Calculated properties

the reaction SiClI2* → SiClI* + I* on Si-terminated tetragonal MoSi2(112)
functional: harmonic transition-state theory on optB88-vdW//rev-vdW-DF2
remark: the same calculation in rev-vdW-DF2 missed its lab check on barriers
log10 of the forward rate constant in s⁻¹ (200 °C): 12.0
log10 of the forward rate constant in s⁻¹ (300 °C): 12.0
log10 of the forward rate constant in s⁻¹ (400 °C): 12.1
log10 of the backward rate constant in s⁻¹ (300 °C, per site at unit coverages): 7.9

a-InGaZnO (In:Ga:Zn = 1:1:2), Zn atom (bonded to 4 O; 3.29 Å from the defect) at an O vacancy holding two H (charge 0; as two H on metals; the missing O was bonded to 2 In and 2 Zn; nearest metals Zn at 2.1 Å, Zn at 2.2 Å, In at 2.2 Å, In at 2.5 Å and Zn at 3.5 Å)
functional: HSE06 on r2SCAN geometries
remark: such values missed their lab check; a learned potential made the glass; the sign means little, as η is near 1
quadrupole coupling C_Q of ⁶⁷Zn: -32.8 MHz

amorphous In-Zn oxide (In:Zn = 2:1), O atom (bonded to 4 In; 2.69 Å from the defect) at an O vacancy holding two H (charge +2; as one H on metal and a hydroxyl; the missing O was bonded to 4 In; nearest metals In at 2.1 Å, In at 2.2 Å, In at 2.7 Å, In at 3.1 Å and In at 3.5 Å)
functional: LAK on r2SCAN geometries
remark: such values missed their lab check; a learned potential made the glass
quadrupole coupling C_Q of ¹⁷O: -1.95 MHz

gaseous AuMe3⁻, doublet, anion of: trimethylgold
functional: ωB97X-D3(BJ)
shortest Au-C distance (center to ligand): 2.116 Å
longest Au-C distance (center to ligand): 2.236 Å
smallest C-Au-C angle: 92 degrees
largest C-Au-C angle: 175 degrees

one Al atom on a free-standing 1H-WSe2 sheet with an O impurity on one Se site of the upper surface
functional: r2SCAN+rVV10
remark: this method missed its lab check
binding energy (at its deepest site, against the free atom, positive if bound): 1.80 eV
energy relative to the free atom (at the transition state for passing through): 1.29 eV
energy relative to bulk Al (at its deepest site): 1.94 eV
energy relative to bulk Al (at the transition state for passing through): 5.02 eV
energy relative to an adatom on the pristine sheet (at its deepest site): -0.84 eV
energy relative to an adatom on the pristine sheet (at the transition state for passing through): 2.24 eV

NH2/NH-terminated β-Si3N4(0001) (6.0 NH2/nm², 6.0 NH/nm²), etch step (*N)2HfF2 + H2O(g) → (*N)HfF2(OH) + *NH (H2O breaking the Hf-N back bond; once the site has reacted with 1 HF; Hf in place of the reacting Si atom; the site also has a dative bond to *NH; the site also has a dative bond to *NH2), 1.50 nm² surface cell
functional: HSE06-D3(BJ)//r2SCAN+rVV10
remark: r2SCAN+rVV10 missed its lab check on barriers; a higher saddle may lie on the way
activation barrier (from the adsorbed state): 1.32 eV
transition-state energy (relative to the separated reactants): 0.72 eV
reverse barrier: 1.61 eV

NH2* → NH* + H* on Al/Rh-terminated RhAl(110)
functional: rev-vdW-DF2
N-H distance in the transition state (breaking bond): 1.39 Å
magnitude of the transition state's imaginary frequency (rigid slab): 1240 cm-1
net Bader charge on the adsorbate in the transition state: -1.05 e
zero-point correction to the forward barrier: -0.22 eV

tantalum mononitride (space group #225), N lattice sites left vacant at random, 2.9 defects per 100 lattice sites, i.e. 6% of the N sublattice
functional: DFT (PBEsol)
remark: the perfect host distorts too
shortest distance from N to the nearest N: 2.77 Å
shortest distance from N to the nearest Ta: 2.11 Å
shortest distance from Ta to the nearest Ta: 2.76 Å